{"compound": "KCu3S2", "space_group": "C2/m", "system": "neutral S-on-Cu antisite (10-fold site), 36-atom cell, μi = μi(pure element)", "method": "MACE-MPA-0 (machine-learned potential)", "formation energy [eV]": 0.92}
{"compound": "BaTe3", "space_group": "P-42_1m", "system": "(100) face, film thickness 15.8 Å", "method": "HSE06 hybrid DFT", "electron affinity [eV]": 3.96}
{"compound": "MoSSe", "space_group": "P-6m2", "system": "P atom occupying a Se lattice site, +2% biaxial strain in the (0001) plane, 1/8 doping", "method": "DFT-LDA", "calculated gap between filled and empty levels [eV]": 0.000}
{"compound": "FeCoPd", "space_group": "I4mm", "system": "(100) face, film thickness 4.2 Å", "method": "DFT (PBE)", "work function [eV]": 4.33}
{"compound": "rutile-type MoO2", "system": "(001) face, film thickness 4.0 Å", "method": "WC", "surface energy [J/m2]": 1.76}
{"compound": "Nb2ZrTiO8", "space_group": "Pm", "method": "PBE+U", "net magnetic moment [μB/atom]": 0.10}
{"compound": "θ-TaN", "space_group": "P-6m2", "system": "(11-20) surface, 10.2 Å film", "method": "DFT (PBE)", "density of states within about 0.2 eV of the Fermi level [states/eV per atom]": 0.414}
{"compound": "RuPdGeSi", "space_group": "P2_1", "system": "(100) face, film thickness 9.6 Å", "method": "DFT (PBEsol)", "density of states within about 0.2 eV of the Fermi level [states/eV per atom]": 0.395}